## Cu(acac)2 adsorbed on α-cristobalite SiO2(101) with 4.9 single silanols per nm², adsorbed without dissociation, 0.61/nm²
r²SCAN+rVV10 results
remark: this method missed its lab check
energy of adsorption, negative when adsorption is favorable: -1.62 eV